Calculations on the reaction O-H* + HfI4 → O-HfI3* + HI at a full inhibitor layer of butylphosphonic acid (bound by BuPO3H2 + OH* → PC4H10O3* + H2O; 3.4 per nm²), less one molecule per cell, on a-SiO$_2$ with an OH site density of 4.1 sites/nm² (supercell area 1.45 nm², p$_{gas}$ = 10 Pa) with transition-state theory on r2SCAN+rVV10 (remark: not checked against measurements; an unconfirmed saddle; one patch of a glass that a learned potential made; the slab has a lower form; with estimated vibrations) yield a log10 of the prefactor of the reaction from the adsorbed state in s⁻¹ (250 °C) of 13.1 and a log10 of the rate constant of the reaction from the adsorbed state in s⁻¹ (250 °C) of -1.3.
Calculations on the reaction MoCl5 → MoCl5* (between the inhibitors) at a full inhibitor layer of butylamine (bound by BuNH2 → C4H10N* + ½ H2; 6.1 per nm²), less one molecule per cell, on bare tungsten(110) (supercell area 1.48 nm², p$_{gas}$ = 10 Pa) with transition-state theory on r2SCAN+rVV10 (remark: not checked against measurements; from a constrained structure, not a true saddle; the adsorbed precursor is ionized, so this holds only at about one per cell; the top may be a constrained point on the way into the layer; with estimated vibrations) yield a log10 of the prefactor of the reaction from the adsorbed state in s⁻¹ (400 °C) of 12.2 and a log10 of the rate constant of the reaction from the adsorbed state in s⁻¹ (400 °C) of 6.9.
With transition-state theory on r2SCAN+rVV10, we obtain for the reaction [C2F3O2]* + Ru(EtCp)2 → EtCp* + [C2F3O2]Ru(EtCp)* (Ru(EtCp)2 = bis(ethylcyclopentadienyl)ruthenium) at a full inhibitor layer of CF3COOH (bound by CF3COOH → C2O2F3* + ½ H2; 6.3 per nm²), less one molecule per cell, on bare ruthenium(0001) (supercell area 1.57 nm², p$_{gas}$ = 10 Pa) (remark: not checked against measurements; from a constrained structure, not a true saddle; with estimated vibrations) a log10 of the prefactor of the reaction from the adsorbed state in s⁻¹ (250 °C) of 12.8 and a log10 of the rate constant of the reaction from the adsorbed state in s⁻¹ (250 °C) of -34.3.